Computed values

PBEsol run on polar orthorhombic (Pca21) ZrO2 with Al on 12.5% of the cation sites and compensating vacancies on 3.12% of the O sites, with the dopants filling adjacent cation planes in turn, normal to the polar phase's c axis, stress-free, Zr28Al4O62 cell finished: ⟨ε^S⟩, static relative permittivity = 27.4, εaa(0) at fixed strain, a being the long axis = 21.7, b-axis static k value at fixed strain = 29.5, static dielectric constant parallel to the polarization axis c at constant strain = 31.1
r2SCAN run on Sr-W co-doped m-Hf0.5Zr0.5O2 (P21/c), 6.25 cat% Sr and 6.25 cat% W, σ = 0, single SQS configuration, Hf14Zr14Sr2W2O64 finished: ⟨ε^S⟩, static relative permittivity = 21.5, smallest eigenvalue of the static εr tensor at zero strain change = 17.2, intermediate principal low-frequency dielectric constant at constant strain, ionic plus electronic = 22.4, largest principal static dielectric constant at fixed strain = 24.8
r²SCAN+rVV10 run on monoclinic (P21/c) Hf0.5Zr0.5O2 with Na on 6.25% of the cation sites and compensating vacancies on 4.69% of the O sites, stress-free, one quasi-random Hf15Zr15Na2O61 cell finished: ⟨ε^S⟩, static relative permittivity = 17.5, smallest eigenvalue of the static εr tensor at zero strain change = 15.0, intermediate principal low-frequency dielectric constant at constant strain, ionic plus electronic = 18.4, largest principal static dielectric constant at fixed strain = 19.2
PBEsol run on neodymium-doped TiO2 anatase (2 Nd in place of titanium and 1 vacant oxygen site in 16 formula units), lowest-energy configuration in the search, zero-stress geometry, symmetry P1, a ≤ b along the parent anatase axes, single-domain crystal at constant strain, 0 K (remark: the same calculation in r2SCAN+rVV10 missed its lab check; the anatase cell is partly reconstructed; functionals give different space groups; the cell is polar, so this may be a frozen ferroelectric's response) finished: mean static relative permittivity = 43.4, static dielectric constant along a = 62.2, static relative permittivity along the b axis = 42.3